Calculated properties

Ca2GeS4 [Pnma], at 600 K by r2SCAN+rVV10 -> median mean free path of heat carriers 19 nm, median heat-carrier speed 2.3 km s⁻¹, median phonon scattering time for heat-carrying modes 6.8 ps
Zr2Pt2AlSb [No. 122], temp. 600 K by r2SCAN meta-GGA -> median mean free path of heat carriers 48 nm, median heat-carrier speed 2.5 km s⁻¹, median phonon scattering time for heat-carrying modes 17 ps